| crystal | space group | case | method | result | lab value |
|---|---|---|---|---|---|
| Zr3Te2S4 | #164 | - | r2SCAN | shear modulus 17 GPa; elastic modulus (E) 41 GPa | - |
| Nb5Mo | #123 | - | r2SCAN+rVV10 | bulk modulus K 192 GPa | - |
| Sr6SnO8(100) slab | #225 | - | r2SCAN | surface formation energy 0.61 J m⁻² | - |
| Pt7Ag | #225 | - | r2SCAN | bulk modulus K 250 GPa | - |
| boron subarsenide (B6As) | - | (01-12) slab, sites: 1 | the study of adsorption in the RPA (on RPBE's orbitals and r2SCAN's structures) | E_ads(O) from the RPA 0.45 eV; E_ads(S) from the RPA -1.51 eV; E_ads(O) − E_ads(S) (RPA) 1.96 eV | - |
| Cu2ZnSiTe2Se2 | #1 | - | HSE06+D3 | atomic volume 22.9 Å³/atom | - |
| In2SbP | #115 | start: HSE06 | G0W0@HSE06 with spin-orbit coupling | G₀W₀ margin of the topological class 0.48 eV; E_inv (G0W0, negative for inverted bands) 0.48 eV | - |
| Cd4BeSe5 | #82 | - | HSEsol | theoretical E_gap 1.90 eV | - |
| V6Cr3Mn | #11 | NSP calculation | r2SCAN | shear modulus 47.7 GPa; elastic modulus (E) 134 GPa | - |
| CaLa2S4 | I-42d | - | r2SCAN | formation energy per atom -2.49 eV per atom | - |
| CePt2In6Pb | I4/mmm | (105) surface | RPBE | workfunction 3.65 eV | - |
| monoclinic HfO2 | P21/c | (11-1) surface | r2SCAN | adsorption energy E_ads of NH3 on a surface metal or metalloid cation -1.22 eV | - |
| Cu2ZrSn | P63/mmc | interstitial N | r2SCAN | binding energy of a single interstitial N atom 0.55 eV; volume occupied by a single inserted N atom 13.7 Å³; change in the cell's net magnetic moment due to a single nitrogen interstitial 0.00 Bohr magnetons | - |
| FeHf14ZrO32 | #1 | - | r2SCAN | atomic volume 11.5 Å³/atom | - |
| NaAg7Ga8O16 | P1 | - | r2SCANh | atomic volume 13.5 Å³/atom | - |
| Sn(SeO4)2 | P-3 | - | r2SCAN | formation energy per atom -0.88 eV per atom | - |
| AgSb2Te4 | #166 | - | r2SCAN+D4 | energy cost of exfoliation per unit area (ΔE_exf) 18.5 meV Å⁻² | - |
| Al2GeS | #122 | - | HSE06 | theoretical direct gap Eg^dir 2.13 eV | - |
| Y5Al2Sn | #140 | - | r2SCAN+rVV10 | ρ 4.71 g/cm3; decomposition energy ΔEd (compound minus competing phases) -1 meV atom⁻¹; crystal binding energy relative to isolated atoms 4.63 eV per atom; DOS(EF) 0.62 per eV per atom | - |
| ThSi2-type yttrium disilicide(112) slab | - | - | r2SCAN | workfunction 4.04 eV | YSi2 (phase not stated): work function 3 eV |
| GaTeI | Pnnm | - | r2SCAN+rVV10 | net magnetic moment μ 0.00 Bohr magnetons per atom | - |
| InAl2P3 | Cc | interstitial F | the study of a defect in HSE06 (with r2SCAN's lattice and size correction) | donor ionisation energy EC − ED calculated with HSE06 1.77 eV; EA − E_VBM of the defect (HSE06) 0.56 eV; deepest defect transition level measured from the nearer of the VBM and CBM (HSE06) 0.56 eV | - |
| GaHf6N3 | #11 | - | LDA | bulk modulus K 184 GPa | - |
| MgZnSn(20-23) slab | #186 | - | r2SCAN | surface formation energy 0.74 J m⁻² | - |